First-principles data

clean Ru(0001), ordered monolayer of C6H6O (R-OH → RO* + ½ H2, R = phenyl), molecules packed at 3.17 per nm², 1 to a cell by rev-vdW-DF2 (remark: not checked against measurements) -> work function Φ of the uncoated substrate 5.35 eV
surface reaction Al(CH3)3(ads) → Al(CH3)2(ads) + CH3(ads) on Al/Ni-terminated NiAl(110) with preadsorbed Ni at a coverage of 22.4 nm⁻², A = 0.94 nm² by harmonic transition-state theory on RPBE//rev-vdW-DF2 (remark: an adsorbed state may be short-lived; the surface itself rearranges; the program warned about an electronic state; the layer rearranges into a lower form than its reference) -> log10 of the site-normalized backward rate constant in s⁻¹ at unit coverages, 300 °C 5.0
single adatom of Ta at a step of type A (square microfacet) on Pt(111) by transition-state theory on r2SCAN+rVV10 with PBEsol's prefactor (remark: this method missed its lab check on barriers; the adatom is metastable, as it's lower once it enters or rearranges the surface; the slab's magnetism may be an artefact) -> intralayer hop rate per path on the terrace, 25 °C 2.2e+10 s⁻¹, intralayer hop rate per path on the terrace, 100 °C 5.8e+10 s⁻¹
reaction Ir(MeCp)(chd)(g) + 27/2 O2(g) → Ir(s) + 12 CO2(g) + 9/2 H2(g) + 3 H2O(g), chd: 1,3-cyclohexadiene by ωB97M(2) with measured sublimation enthalpies (remark: the same calculation in ωB97M-V missed its lab check) -> enthalpy of reaction at 298 K -56.91 eV
cation-codoped polar orthorhombic ZrO2 containing Ba (6.25% of cation sites) and Nb (12.5% of cation sites), unstressed, one Zr26Nb4Ba2O64 SQS, uniform polarization inversion, SA-type oxygen displacement across the cation planes, Pbcm structure on the path by r2SCAN+rVV10 (remark: this method missed its lab check; real films switch at far lower fields) -> intrinsic switching field from the maximum slope of the energy path, forward 11.1 MV/cm, theoretical intrinsic coercivity from the steepest slope of the polarization-reversal path, backward 13.5 MV/cm
BCl3 on an otherwise clean Nb(110) surface, 0.81 intact molecules per nm² by r2SCAN+rVV10 (remark: this method missed its lab check; at best metastable, as a reacted form is lower in r2SCAN+rVV10) -> binding energy to the surface (negative if bound) -2.54 eV
amorphous phase of HfO2, reaction Hf-O + H2S → Hf-SH + H-O of one molecule with one Hf-O bond, single reaction site picked for a low TS: breaking bond 2.12 Å, first shell of attacked Hf 7 O, first shell of leaving O 3 Hf, angles to the bond at leaving atom 103° and 141° by r2SCAN on r2SCAN+rVV10 geometries (remark: the same calculation in r2SCAN+rVV10 missed its lab check on reaction energies; a learned potential made the glass; other bonds change too; the search is unsure in glasses with a metal; the attacked bond doesn't fully break) -> energy change on reaction, starting from the free gas and the gas-free glass (negative when favoured) 1.09 eV
diffusion of the interstitial F along the (211) twin boundary in θ-CuAl2 by r2SCAN meta-GGA (remark: not checked against measurements) -> energy barrier to migration along [01-1] 1.54 eV, migration activation energy in-plane, at right angles to [01-1] 1.54 eV, lowest-direction migration energy relative to bulk 1.28 eV, migration barrier in the easiest direction minus the bulk's, plus the segregation energy 0.81 eV
amorphous mixed oxide of indium, gallium and zinc in the atomic proportions 3:1:1, Ga atom (bonded to 4 O; 3.75 Å from the defect) at an O vacancy (charge +2; the missing O was bonded to 3 In and 1 Zn; nearest metals Zn at 2.1 Å, In at 2.3 Å, In at 2.4 Å, In at 2.6 Å and Ga at 3.8 Å) by HSE06 on r2SCAN geometries (remark: such values missed their lab check; a learned potential made the glass) -> NQCC C_Q for Ga-71 32.3 MHz
Ga2O3 (amorphous), O atom (bonded to 3 Ga; 3.86 Å from the defect) at interstitial H (charge +1; as a hydroxyl; nearest metals Ga at 2.4 Å, Ga at 2.7 Å, Ga at 3.1 Å, Ga at 3.3 Å and Ga at 3.3 Å) by r2SCAN meta-GGA (remark: not checked against measurements; a learned potential made the glass; without the cell's charged background, about 0.2 eV higher per unit of positive charge; with the core hole its sign may differ) -> initial-state oxygen 1s core-electron binding energy minus its mean value in the film without defects -0.37 eV, defect-induced initial-state shift in the O 1s binding energy of the same atom 0.03 eV
clean Ta(110), C atom (in C2H5Al; bonded to 3 H and Al) of reacted AlMe3 (split into C2H5Al (on Ta), H (on Ta) and CH3 (on Ta)), areal coverage of 0.81 per square nanometer by RPBE ΔSCF on r2SCAN+rVV10 geometries (remark: its lab check passed, but had no case like this; other products may be lower; a charge-transfer final state, so the main line may lie higher) -> EB(C 1s) (EF = 0, calibrated to one experimental line) 283.61 eV
indium gallium oxide (amorphous, 1 In per 1 Ga), O atom (bonded to 3 In and 1 Ga; 3.20 Å from the defect) at an O vacancy holding one H (charge -1; as H on metal; the missing O was bonded to 2 In and 1 Ga; nearest metals Ga at 1.9 Å, In at 2.3 Å, In at 2.5 Å, In at 3.6 Å and Ga at 3.7 Å) by r2SCAN meta-GGA (remark: such values missed their lab check; a learned potential made the glass; it may ionize in a larger cell; metals trap two of the electrons, and in HSE06 such forms are almost never as stable as charge +1) -> C_Q(¹⁷O) 1.34 MHz, η (EFG) 0.73
reaction Rh(acac)(cod)* → Rh(CH3C(O)CHC(CH2)O)(cod)* + H* on Rh(211), acac: acetylacetonate, cod: 1,5-cyclooctadiene by rev-vdW-DF2 -> Q_ads^TS (Bader, net) -0.50 e, ZPE difference between transition state and initial state -0.14 eV
theta-Al2O3 (C2/m), Mg on Al's site, charge +1, spin 1, on the Al site with 6 O at a mean 1.93 Å, about Cs symmetry by PBEsol on HSE06 geometries -> sum of Al atomic spin populations -0.03 electrons, sum of Mg atomic spin populations -0.01 electrons, sum of O atomic spin populations 2.03 electrons
reactant complex for gas-phase abstraction from Ga(CH3)3 by CF3 to give Ga(CH2)(CH3)2 and CHF3, spin doublet by PW6B95-D3(BJ)//ωB97X-D3(BJ) (remark: not checked against measurements) -> H(298 K) − ΣH(free reactants, 298 K) -8.4 kJ mol⁻¹
ZrSi2 (zirconium disilicide) (Cmcm), vanadium diffusion by exchange with a vacancy, Zr-site substitution with a V_Zr partner, c < a < b setting by optB86b-vdW on r2SCAN geometries (remark: the same calculation in r2SCAN missed its lab check; an upper bound) -> diffusion activation energy at constant vacancy concentration 4.22 eV
O vacancy with one H inside, in amorphous InGeO (cation ratio In:Ge = 5:1), EF = E_CBM, μ referenced to ½O2 and ½H2 by HISS (remark: a learned potential made the glass; not checked against measurements; some of its traps are shallow in r2SCAN, and may ionise in a larger cell) -> formation energy spread (1σ) over sites at charge -1 0.84 eV
aqueous-phase hydrolysis of the Ge-Si linkage by H3O⁺ in the GeH(SiH3)(OH)-SiH3 cluster representing SiGe, direct reaction in 1 M etchant without forming an adduct, 3 extra explicit solvent waters by LC-ωPBE-D3(BJ)/SMD//B3LYP-D4 (remark: this method missed its lab check; the change with temperature is unreliable; a structure keeps a stray imaginary mode; probably too high, as the hydronium must stay beside the bond; ωB97M-V's barriers for Ge and SiGe are far above those from measured etch rates) -> common logarithm of the transition-state theory (TST) rate per bond per second in 1 molar etchant at 80 °C -17.4, common logarithm of the transition-state theory (TST) rate per bond per second in 1 molar etchant at 160 °C -13.5
ordered Hf0.5Zr0.5O2 (Pc), defect pair of an O vacancy and La substituting for Hf (VO–LaHf), ordered alloy, ground-state structure in each charge state by r2SCAN meta-GGA (remark: not checked against measurements) -> V_rel (q = -1, EF = VBM) 10.4 Å³, relaxation volume ΔV_rel of the -1 charge state, Fermi energy at the conduction band edge 8.3 Å³, dΔE_f/dε for (001) in-plane biaxial strain (positive in tension), q = -1, εF = 0 at the VBM -177 meV/%, first derivative of the defect formation energy with respect to tensile strain, [100] uniaxial stress, q = -1, Fermi level pinned at the top of the valence band -31 meV/%
the first transition state in the aqueous cleavage of the Si-N bond of Si(NH2)2(OH)-N(SiH3)2 (a cluster model of silicon nitride) by water (helped by NH3), 3 further explicit waters, etchant at 1 mol/L, associative path; at this point: Si-O forms and 2 H transfers by ωB97M-V/SMD//B3LYP-D4 -> Wiberg bond index of the Si–N bond to the leaving group 0.64, charge of the central Si in Knizia's intrinsic atomic orbital scheme 1.74 e, IAO partial charge of the leaving nitrogen atom -1.34 e, Wiberg bond index (WBI) for the incipient Si–O bond 0.41
stibnite Sb2S3 (Pnma), As on Sb's site, on the 4c site with 5 S neighbours at a mean 2.70 Å by r2SCAN+rVV10 with HSE06 band edges (remark: a charge may not be stable; a further charge may be stable) -> maximum stable charge state, q_max 2 e, lowest stable charge state -2 e
a-Al2O3 on a-InGaZn4O7, Al atom (bonded to 4 O at 1.79 to 1.96 Å and 1 S at 2.29 Å; bonded to the added S; 2.2 Å into the amorphous Al2O3 from the interface) at an O vacancy with added S (charge 0; 0.1 Å into the amorphous Al2O3 from the interface) in a stack by r2SCAN ΔSCF on HSE06 geometries (remark: atoms' shifts narrowly missed their lab check; one small model of the interface; includes a wider rearrangement of the stack; the frozen core made Al's shifts 12% off in test molecules) -> Al 2p binding energy shift with respect to the same atom without the defect -0.35 eV
Si2N2O (Cmc21), B on Si's site next to C on N's site, charge -1, spin 1/2, about C1 symmetry, nucleus: Si with 1 O at 1.63 Å, 2 N at 1.72 to 1.75 Å and 1 C at 1.81 Å, 1.81 Å from the atom with the most spin by r2SCAN on HSE06 geometries (remark: the isotropic part lacks core polarization) -> ²⁹Si isotropic hyperfine coupling constant 43.0 MHz, ²⁹Si anisotropic hyperfine parameter b (with A∥ = a + 2b) -1.82 MHz
hexagonal La2O3 (P-3m1), Al on La's site next to Al on La's site, charge 0, Ci but nearly C2h symmetry, local vibrational mode: the 3rd highest of 7 by RPBE at r2SCAN's lattice (remark: its lab check passed, but had no case like this) -> ω_harm 691 1/cm